Simulation summary

CuAsSe (space group Pnma) (compare: mixture) was studied in LDA against the same mixture relaxed again, where its formation energy with respect to competing phases (LDA) equals -34 meV/atom.
Within LDA against the same mixture relaxed again, L21 LaCu2In (compare: mixture) is found to have a formation energy with respect to competing phases (LDA) of 64 meV/atom.
Within LDA against the same mixture relaxed again, Zr3Cd3O (space group Fd-3m, #227) (compare: mixture) is found to have a formation energy with respect to competing phases (LDA) of 24 meV/atom.
Within LDA against the same mixture relaxed again, In32P31N (space group P-43m, #215) (compare: mixture) is found to have a formation energy with respect to competing phases (LDA) of 22 meV/atom.
Sc5Se6 (space group C2/m, #12) (compare: mixture) was studied in LDA against the same mixture relaxed again, where its formation energy with respect to competing phases (LDA) equals -24 meV/atom.
Mo3Re2C (space group P4132) (compare: mixture) was studied in LDA against the same mixture relaxed again, where its formation energy with respect to competing phases (LDA) equals 76 meV/atom.
Ta2CuGa3 (space group P63/mmc, #194) (compare: mixture) was studied in LDA against the same mixture relaxed again, where its formation energy with respect to competing phases (LDA) equals -16 meV/atom.
ScAu2In (space group Fm-3m, #225) (compare: mixture) was studied in LDA against the same mixture relaxed again, where its formation energy with respect to competing phases (LDA) equals 7 meV/atom.
Within LDA against the same mixture relaxed again, stannite Cu2HgGeTe4 (space group I-42m, #121) (compare: mixture) is found to have a formation energy with respect to competing phases (LDA) of 8 meV/atom.
LiSr2Zn (space group Amm2, #38) (compare: mixture) was studied in LDA against the same mixture relaxed again, where its formation energy with respect to competing phases (LDA) equals 57 meV/atom.
Within LDA against the same mixture relaxed again, Zr4CoCu (space group P4/mcc, #124) (compare: mixture) is found to have a formation energy with respect to competing phases (LDA) of -60 meV/atom.
Pd5Sn2 (space group Ibam) (compare: mixture) was studied in LDA against the same mixture relaxed again, where its formation energy with respect to competing phases (LDA) equals 31 meV/atom.